an α-In2Se3-type monolayer of Al2SeTe2 (Se-Al-Te-Al-Te from the bottom) (the polar form is the one with its fourfold metal below, in a form that is polar, but stacked as AbBaC, on the polar form's lattice) was studied in DFT (PBEsol) (remark: not checked against measurements; rough, as the gap is nearly or fully closed; the gap closes away from the polar form, so it's sensitive to the k-mesh), where its energy relative to the polar form equals -6.03 meV per 5-atom cell.